DFT results

## hydrogen interstitial (H_i) in amorphous SnO2
HSE06 results
remark: a learned potential made the glass; not checked against measurements; some of its traps are shallow in r2SCAN, and may ionise in a larger cell
standard deviation across sites of the energy of a hydroxyl next to two trapped electrons relative to the hydride in charge state -1: 0.48 eV